Computed values

| Compound | Space group | System | Functional | Remark | Defect formation energy [eV] |
|---|---|---|---|---|---|
| Si5P6O25 | R-3, No. 148 | V_O[0] (site 3 of 5), 36-atom supercell, elemental reference states | MACE-MPA-0+D3(BJ) (machine-learned potential) | - | 5.65 |
| MgLuIn3Ga3 | P-4m2 | neutral Mg-on-Ga antisite (next to 2 Ga, 6 In, 2 Lu and 2 Mg), 32-atom cell, from the pure elements | DFT (PBEsol) | doubtful | -0.15 |
| titanium(III) bromide (TiBr3) | R-3, No. 148 | Ti_Br[0], titanium-rich, 32 atoms/cell | DFT (r2SCAN) | doubtful: it includes the strain energy of another functional's geometry | 0.01 |
| wurtzite CdS | P63mc | neutral Cd interstitial, 36-atom cell, S-rich | PET-OMat-S (machine-learned potential) | - | 3.40 |
| Ti6HfN7 | P-1, No. 2 | Hf_Ti[0] (site 2 of 3), 28-atom supercell, elemental reference states | MACE-MPA-0 (machine-learned potential) | - | 0.08 |
| WTaN2 | Imm2, No. 44 | W_Ta[0], 32-atom supercell, elemental reference states | MACE-MPA-0 (machine-learned potential) | - | 1.81 |
| beta-stannous telluride | - | F_i[0], tellurium-rich, 32 atoms/cell | DFT (r2SCAN) | doubtful: it includes the strain energy of another functional's geometry | -2.93 |
| Ag3Zn | P63/mmc, No. 194 | C_i[0], zinc-rich, 24 atoms/cell | DFT (PBEsol) | doubtful | 3.28 |
| zirconium(III) nitride (ZrN) | P63/mmc, No. 194 | V_N[0], Zr-rich chemical potentials, 36 atoms per supercell, biaxial ε∥ = +0.8% in (0001) | LAK | doubtful: it includes the strain energy of another functional's geometry | -0.14 |
| yttrium monoselenide (YSe) | I4/mmm, No. 139 | Y_i[0], Y-rich chemical potentials, 32 atoms per supercell, biaxial ε∥ = -2% in (001) | PET-MAD-S 1.6 (machine-learned potential) | - | 6.77 |
| ordered InGa0.5Al0.5O3 | R3, No. 146 | Al_Ga[0], 40-atom supercell, elemental reference states | PET-OMAD-S (machine-learned potential) | - | -2.80 |
| ordered Si2.5Ge0.5N4 | Pm, No. 6 | V_Si[0] (site 1 of 5), 28-atom supercell, elemental reference states | MACE-MPA-0 (machine-learned potential) | - | 11.47 |